{"formula": "HfZrO4", "sg": "Pc", "case": "Mn on Hf's site, polar orthorhombic phase, Hf and Zr in alternate (001) planes, charge -2, spin 5/2, about C1 symmetry, nucleus: O with 1 Hf at 2.08 Å, 2 Zr at 2.11 to 2.20 Å and 1 Mn at 2.34 Å, 2.34 Å from the atom with the most spin", "xc": "hybrid DFT (HSE06)", "isotropic ¹⁷O hyperfine coupling a [MHz]": -5.88, "axial ¹⁷O hyperfine coupling b (A∥ = a + 2b) [MHz]": -1.21, "quadrupole coupling eQVzz/h of ¹⁷O [MHz]": 1.40, "field-gradient asymmetry η": 0.78, "net spin on the atom (in its Voronoi cell) [electrons]": 0.034, "net s spin on the atom (in its PAW sphere) [electrons]": 0.003}